Simulation summary

[DLPNO-CCSD(T)/CBS//B3LYP-D4 plus ωB97M-V/SMD solvation] the aqueous cleavage of the Si-O bond of Si(OH)3-OPO(OH)2 (a cluster model of phosphosilicate glass) by HF, 3 further explicit waters, etchant at 1 mol/L, associative path (remark: this method missed its lab check; the change with temperature is unreliable): log10 of the Eyring rate per bond in s⁻¹ (80 °C, 1 mol/L of etchant) = 5.8